DFT results

## ligand-exchange reaction Ni(tmeda)Cl2(g) + SiH2Cl2(g) → NiH(tmeda)Cl(g) + SiHCl3(g), tmeda: tetramethylethylenediamine
transition-state theory with Eckart tunneling on PW6B95-D3(BJ)//ωB97X-D3(BJ) results
remark: not checked against measurements
log₁₀ of the second-order rate constant (cm³ molecule⁻¹ s⁻¹) in the infinite-pressure limit at 100 °C: -20.6
log₁₀ of the second-order rate constant (cm³ molecule⁻¹ s⁻¹) in the infinite-pressure limit at 200 °C: -19.5
log₁₀ of the second-order rate constant (cm³ molecule⁻¹ s⁻¹) in the infinite-pressure limit at 300 °C: -18.8
log₁₀ of the second-order rate constant (cm³ molecule⁻¹ s⁻¹) in the infinite-pressure limit at 400 °C: -18.4

## the gas-phase ligand exchange Rh(acac)(cod) + Zn(C2H5)2 → Rh(C2H5)(cod) + Zn(C2H5)(acac), acac: acetylacetonate, cod: 1,5-cyclooctadiene
transition-state theory with Eckart tunneling on PW6B95-D3(BJ)//ωB97X-D3(BJ) results
remark: not checked against measurements; part of the path wasn't followed, so the barrier may be higher
log₁₀ of the second-order rate constant (cm³ molecule⁻¹ s⁻¹) in the infinite-pressure limit at 100 °C: -18.8
log₁₀ of the second-order rate constant (cm³ molecule⁻¹ s⁻¹) in the infinite-pressure limit at 200 °C: -18.3
log₁₀ of the second-order rate constant (cm³ molecule⁻¹ s⁻¹) in the infinite-pressure limit at 300 °C: -18.0
log₁₀ of the second-order rate constant (cm³ molecule⁻¹ s⁻¹) in the infinite-pressure limit at 400 °C: -17.7

## gas-phase oxidative-addition pathway from Fe(CO)4 + H2 to FeH2(CO)4
transition-state theory with Eckart tunneling on PBE0-D3(BJ)//ωB97X-D3(BJ) results
remark: the same calculation in ωB97M-V missed its lab check on rates; in ωB97M-V at 300 °C it's limited by collisions, so only an upper bound; needs a change of spin, so may be far slower; overstated, as the saddle lies below the reactants; may be far slower at low pressure
log10 of the singlet-channel high-pressure limiting rate coefficient in cm³ molecule⁻¹ s⁻¹ at 100 °C: -8.8
log10 of the singlet-channel high-pressure limiting rate coefficient in cm³ molecule⁻¹ s⁻¹ at 200 °C: -8.8
log10 of the singlet-channel high-pressure limiting rate coefficient in cm³ molecule⁻¹ s⁻¹ at 300 °C: -9.1
log10 of the singlet-channel high-pressure limiting rate coefficient in cm³ molecule⁻¹ s⁻¹ at 400 °C: -9.6

## gas-phase reaction WCl5 + cyclo[CH2SiH2CH2SiH2] → W(CH2SiH2CH2SiH2Cl)Cl4, second reactant: a molecular model of a carbosilane ring of two Si; surface modeled: a low-k organosilicate
transition-state theory with Eckart tunneling on PBE0-D3(BJ)//ωB97X-D3(BJ) (ωB97X-V for some structures) results
remark: not checked against measurements; strong spin-orbit coupling is left out
log₁₀ of the second-order rate constant (cm³ molecule⁻¹ s⁻¹) in the infinite-pressure limit at 100 °C: -24.6
log₁₀ of the second-order rate constant (cm³ molecule⁻¹ s⁻¹) in the infinite-pressure limit at 200 °C: -22.6
log₁₀ of the second-order rate constant (cm³ molecule⁻¹ s⁻¹) in the infinite-pressure limit at 300 °C: -21.2
log₁₀ of the second-order rate constant (cm³ molecule⁻¹ s⁻¹) in the infinite-pressure limit at 400 °C: -20.2